{"compound": "SrBePH", "space_group": "P3m1", "method": "LDA", "remark": "doubtful: it includes the strain energy of another functional's geometry", "formation energy from the elements [eV atom⁻¹]": -0.8}
{"compound": "Tl2HfBr2I4", "space_group": "C2/m", "method": "PBEsol", "formation energy from the elements [eV atom⁻¹]": -1.1}
{"compound": "K3ScBr6", "space_group": "C2/m", "method": "r2SCAN", "formation energy from the elements [eV atom⁻¹]": -2.1}
{"compound": "Ta4GaC2As", "space_group": "P-6m2", "method": "MACE-MPA-0 (machine-learned potential)", "formation energy from the elements [eV atom⁻¹]": -0.6}
{"compound": "ZrW3S7Se", "space_group": "P3m1", "method": "r²SCAN+rVV10+SOC", "formation energy from the elements [eV atom⁻¹]": -0.8}
{"compound": "In4AlNSb4", "space_group": "R3m", "method": "r2SCAN", "formation energy from the elements [eV atom⁻¹]": 0.0}
{"compound": "Sc2BiSe", "space_group": "R-3m", "method": "PBEsol+SOC", "remark": "doubtful: it includes the strain energy of another functional's geometry", "formation energy from the elements [eV atom⁻¹]": -1.2}
{"compound": "HfZrGe2Sb2", "space_group": "Imma", "method": "r²SCAN+SOC", "formation energy from the elements [eV atom⁻¹]": -0.6}
{"compound": "HfTa2W3C6", "space_group": "P4/mmm", "method": "optPBE-vdW", "formation energy from the elements [eV atom⁻¹]": -0.3}
{"compound": "TaTe2H", "space_group": "R3m", "method": "rVV10", "formation energy from the elements [eV atom⁻¹]": -0.3}
{"compound": "Sc2AuAg3", "space_group": "P4mm", "method": "PBEsol", "formation energy from the elements [eV atom⁻¹]": -0.5}
{"compound": "Sb2N4SeS3", "space_group": "Cm", "method": "r²SCAN+D3(BJ)", "formation energy from the elements [eV atom⁻¹]": -0.1}